DFT results

TaWMo₂Ge₄Si₄ (space group Imm2, no. 44); BLYP (remark: doubtful: it includes the strain energy of another functional's geometry); formation energy referenced to the Amm2 phases of WMoGe₂Si₂ and TaMoGe₂Si₂ 2.051 meV atom⁻¹